{"formula": "LaB6", "sg": "Pm-3m", "xc": "r2SCAN+D4", "bulk modulus [GPa]": 183, "measured": "bulk modulus = 173 GPa (CaB6 type)"}